DFT results

compound, symmetry, case, method, remark, result
LaRuSn, C2/m, -, r2SCAN+SOC, -, computed energy gap 0.00 eV
AgZnPO4, I-4, -, LDA, doubtful: it includes the strain energy of another functional's geometry, formation enthalpy -1.80 eV/atom
Ni3AgCu4, Pmm2, "V_Ni[0] center (next to 6 Cu and 6 Ni), calculated in a cell of 32 atoms", GGA-PBEsol, -, density of states within about 0.4 eV of the Fermi energy 1.006 states/eV per atom; spin polarization P close to the Fermi level -9.08 %; net spin magnetization integrated over the cell 1.067 μB; maximum local spin moment 0.163 μB
ordered Na0.5Li0.5S, I-4m2, -, MACE-MPA-0 (machine-learned potential), -, cell volume per atom 25.4 Å³ per atom
In4Al3As7, Imm2, -, HSE, -, computed largest Eg near the Fermi energy 1.061 eV; computed E_gap (HOMO-LUMO) 1.061 eV
Sc2Sb, P4/nmm, "(101) facet, 7.3 Å thick film", r²SCAN, -, surface energy γ 1.49 J m⁻²
KMgCl3, P4/mbm, "Se_Cl center (4-fold site), substitution level 1/24", HSE, -, length of lattice vector a 6.968 angstrom; c-axis lattice parameter 5.097 angstrom; mean dopant-site bond length (CN = 2) 2.621 angstrom; per-atom volume change ΔV/V0 1.159 %
B2PAs, I-42d, "Sn_As center, substitution level 1/10", HSE, -, computed largest Eg near the Fermi energy 1.634 eV; computed E_gap (HOMO-LUMO) 0.000 eV